At the MACE-MPA-0 (machine-learned potential) level, Mg₂CuZnO₄ (magnesium copper zinc oxide) (P4mm, No. 99) shows a frequency of the lowest Γ-point optical mode (negative values denote imaginary frequencies) of 106.9 1/cm.
According to PBE, BaBF₄I (F4̄3m, No. 216) has a frequency of the lowest Γ-point optical mode (negative values denote imaginary frequencies) of 28.34 1/cm, a ⟨ε∞⟩ of 2.819, a zero-frequency electronic refractive index (directional average) of 1.679 and a refractive index difference ne − no of 0.000.
According to PBEsol, Ag2CdPb (Fm-3m) has a frequency of the lowest Γ-point optical mode (negative values denote imaginary frequencies) of 69.54 1/cm.
In experiments on unstrained SrCl2 (Fm-3m), the refractive index is 1.65 (at 589 nm). In experiments on unstrained SrCl2 (fluorite, Fm-3m), the electronic permittivity is 2.72 (low temperature). At the PBEsol level, fluorite-type SrCl₂ ((001) in-plane biaxial strain of -1%) shows a frequency of the lowest Γ-point optical mode (negative values denote imaginary frequencies) of 146.0 1/cm, a ⟨ε∞⟩ of 3.040, a zero-frequency electronic refractive index (directional average) of 1.744 and a refractive index difference ne − no of 0.003.